With optB88-vdW//PBE0-D3(BJ), we obtain for the gas-phase reaction PH3 → PH2 + H a heat of reaction, ΔH, at 298 K of 341.1 kJ mol⁻¹.

With PBE0-D3(BJ), we obtain for the gas-phase reaction SiHBr3 → SiBr3 + H (remark: not checked against measurements) a heat of reaction, ΔH, at 298 K of 347.8 kJ mol⁻¹ and a reaction entropy at 298 K and 1 bar of 120 J/(mol K).

Calculations on the gas-phase reaction Al(CH3)2Cl → Al(CH2)Cl + CH4 with ωB97M(2)//PBE0-D3(BJ) (remark: not checked against measurements) yield a heat of reaction, ΔH, at 298 K of 292.8 kJ mol⁻¹.

Calculations on the gas-phase reaction Al(CH3CH(CH2)CH3)2(N(CH3)2) → Al(CH3CH(CH2)CH2)(CH3CH(CH2)CH3) + HN(CH3)2 with ωB97M(2)//PBE0-D3(BJ) (remark: not checked against measurements) yield a heat of reaction, ΔH, at 298 K of 191.1 kJ mol⁻¹.

Calculations on the gas-phase reaction Al(Me-amd)(CH3)2 → AlH(CH3)2 + CH3NC(CH3)NCH2 (Me-amd: N,N'-dimethylacetamidinate) with ωB97M-V//PBE0-D3(BJ) (remark: this method missed its lab check) yield a heat of reaction, ΔH, at 298 K of 315.8 kJ mol⁻¹.

With CCSD(T)//ωB97X-D3(BJ), we obtain for the gas-phase ligand exchange RuOF4 + Si2H6 → RuH(O)F3 + SiH3SiH2F (remark: not checked against measurements; a species has a lower, rearranged form) a reaction enthalpy ΔH<sub>r</sub> (298 K) of -160.2 kJ mol⁻¹.

Calculations on the gas-phase reaction Pd(hfac)2 + H2 → PdH(hfac) + Hhfac (hfac: hexafluoroacetylacetonato) with ωB97M(2)//PBE0-D3(BJ) (remark: not checked against measurements) yield a ΔrH(298 K) of 156.9 kJ mol⁻¹.

With r2SCAN-D4//ωB97X-D3(BJ), we obtain for the gas-phase insertion Pt(MeCp)(CH3)3 + SiH2 → Pt(SiH2CH3)(MeCp)(CH3)2 (remark: the same calculation in ωB97M-V missed its lab check on transition metals' reaction enthalpies) a reaction enthalpy ΔH<sub>r</sub> (298 K) of -364.9 kJ mol⁻¹.

Calculations on the vapor-phase oxidative addition (OA) step Rh(CH<sub>2</sub>CHCH<sub>2</sub>)(CO)<sub>2</sub> + H<sub>2</sub> → RhH<sub>2</sub>(CH<sub>2</sub>CHCH<sub>2</sub>)(CO)<sub>2</sub> with PBE0-D3(BJ)//ωB97X-D3(BJ) (remark: the same calculation in ωB97M-V missed its lab check on transition metals' reaction enthalpies; a species has a lower, rearranged form) yield a reaction enthalpy ΔH<sub>r</sub> (298 K) of 31.4 kJ mol⁻¹.

With CCSD(T)//PBE0-D3(BJ), we obtain for the gas-phase reaction AlH2(acac) → AlH2 + acac (acac: acetylacetonate) (remark: not checked against measurements) a heat of reaction, ΔH, at 298 K of 571.2 kJ mol⁻¹.

Calculations on the gas-phase reaction cyclo[C(CH(CH3)2)CH2CH2CH(CH3)CH2CH] → cyclo[C(CH(CH3)2)CHCH2CH(CH3)CHCH] + H2 with rev-vdW-DF2//PBE0-D3(BJ) (remark: not checked against measurements) yield a heat of reaction, ΔH, at 298 K of 100.6 kJ mol⁻¹.

Calculations on the gas-phase reaction Rh(CH2CHCHCH2)Cp → Rh(CH2CHCHCH)Cp + H with PBE0-D3(BJ) (remark: not checked against measurements) yield a heat of reaction, ΔH, at 298 K of 397.0 kJ mol⁻¹ and a reaction entropy at 298 K and 1 bar of 136 J/(mol K).

Calculations on the gas-phase reaction Zn(NEtMe)2 + NH3 → Zn(NH2)(NEtMe) + HNEtMe with CCSD(T)//PBE0-D3(BJ) (remark: not checked against measurements) yield a ΔrH(298 K) of 3.6 kJ mol⁻¹.

With PW6B95-D3(BJ)//ωB97X-D3(BJ), we obtain for the gas-phase oxidative addition CoCp(CO) + H2O → CoHCp(OH)(CO) (remark: the same calculation in ωB97M-V missed its lab check on transition metals' reaction enthalpies) a reaction enthalpy ΔH<sub>r</sub> (298 K) of 66.2 kJ mol⁻¹.

With PBE0-D3(BJ)//ωB97X-D3(BJ), we obtain for the oxidative addition reaction RhCl₃ + SiH₄ → RhH(SiH₃)Cl₃ in the gas phase (remark: the same calculation in ωB97M-V missed its lab check on transition metals' reaction enthalpies; a ground state's spin is unsure; a species has a lower, rearranged form; the bond is only partly broken in the product) a reaction enthalpy ΔH<sub>r</sub> (298 K) of -82.6 kJ mol⁻¹.

With ωB97M-V//PBE0-D3(BJ), we obtain for the gas-phase reaction cyclo[CH(CH2CH3)CH2CH2CH2CH2CH2] → cyclo[CH(CH2CH3)CH2CH2CH2CHCH] + H2 (remark: not checked against measurements) a heat of reaction, ΔH, at 298 K of 124.4 kJ mol⁻¹.

With PBE0-D3(BJ), we obtain for the gas-phase reaction CH3NCNCH3 → CH3NC + CH3N (remark: not checked against measurements) a heat of reaction, ΔH, at 298 K of 340.6 kJ mol⁻¹ and a reaction entropy at 298 K and 1 bar of 147 J/(mol K).

With RPBE//PBE0-D3(BJ), we obtain for the gas-phase reaction Al(EtCp)(CH3)2 → Al(EtCp) + C2H6 (remark: not checked against measurements) a heat of reaction, ΔH, at 298 K of 16.7 kJ mol⁻¹.

Calculations on the gas-phase ligand exchange Nb(N(CH3)2)5 + AlH3 → NbH(N(CH3)2)4 + AlH2(N(CH3)2) with PBE0-D3(BJ)//ωB97X-D3(BJ) (remark: not checked against measurements) yield a reaction enthalpy ΔH<sub>r</sub> (298 K) of -42.8 kJ mol⁻¹.

With CCSD(T)//ωB97X-D3(BJ), we obtain for the vapor-phase ligand metathesis of CuI with AlH<sub>3</sub> giving CuH and AlH<sub>2</sub>I (remark: not checked against measurements) a reaction enthalpy ΔH<sub>r</sub> (298 K) of 9.5 kJ mol⁻¹.

Calculations on the gas-phase reaction CH3CHCHN(CH3)CH3 → CH3CHCHNCH3 + CH3 with PBE0-D3(BJ) yield a heat of reaction, ΔH, at 298 K of 265.8 kJ mol⁻¹ and a reaction entropy at 298 K and 1 bar of 169 J/(mol K).

With r2SCAN+rVV10//PBE0-D3(BJ), we obtain for the gas-phase reaction CH2CHCHO → CH2CHCO + H a heat of reaction, ΔH, at 298 K of 342.3 kJ mol⁻¹.

With CCSD(T)//ωB97X-D3(BJ), we obtain for gas-phase abstraction from ReCl<sub>5</sub> by atomic hydrogen to form ReCl<sub>4</sub> and HCl (remark: the same calculation in ωB97M-V missed its lab check on transition metals' reaction enthalpies; strong spin-orbit coupling is left out) a reaction enthalpy ΔH<sub>r</sub> (298 K) of -169.7 kJ mol⁻¹.

Calculations on the gas-phase reaction AlHMe2 → AlMe + CH4 with r2SCAN-D4//PBE0-D3(BJ) (remark: not checked against measurements) yield a ΔrH(298 K) of 119.2 kJ mol⁻¹.

Calculations on the gas-phase abstraction Si(CH3)3(N(CH3)2) + OH → Si(CH3)3(N(CH2)(CH3)) + H2O with r2SCAN-D4//ωB97X-D3(BJ) yield a reaction enthalpy ΔH<sub>r</sub> (298 K) of -117.8 kJ mol⁻¹.

With r2SCAN-D4//ωB97X-D3(BJ), we obtain for the vapor-phase ligand metathesis of SiH(CH<sub>3</sub>)<sub>3</sub> with Si<sub>2</sub>H<sub>6</sub> giving SiH<sub>2</sub>(CH<sub>3</sub>)<sub>2</sub> and CH<sub>3</sub>SiH<sub>2</sub>SiH<sub>3</sub> (remark: not checked against measurements) a reaction enthalpy ΔH<sub>r</sub> (298 K) of 5.9 kJ mol⁻¹.

Calculations on the gas-phase reaction Y(Me-amd)3 + H2O → Y(OH)(Me-amd)2 + HMe-amd (Me-amd: N,N'-dimethylacetamidinato) with PBE0-D3(BJ) (remark: not checked against measurements) yield a ΔrH(298 K) of 16.2 kJ mol⁻¹ and a reaction entropy at 298 K and 1 bar of 31 J/(mol K).

With ωB97M-V//PBE0-D3(BJ), we obtain for the gas-phase reaction Cu(iPr-amd) → Cu(CH3) + CH3CH(CH3)NC(CH3)NCHCH3 (iPr-amd: N,N'-diisopropylacetamidinate) (remark: not checked against measurements) a heat of reaction, ΔH, at 298 K of 135.1 kJ mol⁻¹.

Calculations on the gas-phase reaction Mo(NMe2)6 → MoH(NMe2)5 + MeN=CH2 with ωB97M-V//PBE0-D3(BJ) (remark: not checked against measurements) yield a ΔrH(298 K) of 152.2 kJ mol⁻¹, a free energy change ΔG for the reaction at 298 K, 1 bar of 84 kJ mol⁻¹, a free energy change ΔG for the reaction at 500 K, 1 bar of 39 kJ mol⁻¹ and a free energy change ΔG for the reaction at 700 K, 1 bar of -5 kJ mol⁻¹.

With PW6B95-D3(BJ)//ωB97X-D3(BJ), we obtain for gas-phase silyl group transfer between Zn(C<sub>2</sub>H<sub>5</sub>)<sub>2</sub> and SiH<sub>4</sub> producing Zn(C<sub>2</sub>H<sub>5</sub>)(SiH<sub>3</sub>) and C<sub>2</sub>H<sub>6</sub> (remark: not checked against measurements) a reaction enthalpy ΔH<sub>r</sub> (298 K) of -53.8 kJ mol⁻¹.

Calculations on the gas-phase reaction HfCl4 + cyclo[NHSiH2NHSiH2] → Hf(NHSiH2NHSiH2Cl)Cl3 (second reactant: a molecular model of a silazane ring of two Si; surface modeled: silicon nitride) with PBE0-D3(BJ)//ωB97X-D3(BJ) (remark: not checked against measurements; the new group bends back onto the metal, which a surface may not allow; a structure keeps a stray imaginary mode) yield a reaction enthalpy ΔH<sub>r</sub> (298 K) of -104.9 kJ mol⁻¹.

Calculations on gas-phase silyl group transfer between AlH(CH<sub>3</sub>)<sub>2</sub> and SiHCl<sub>3</sub> producing Al(SiCl<sub>3</sub>)(CH<sub>3</sub>)<sub>2</sub> and H<sub>2</sub> with r2SCAN-D4//ωB97X-D3(BJ) (remark: not checked against measurements) yield a reaction enthalpy ΔH<sub>r</sub> (298 K) of -7.9 kJ mol⁻¹.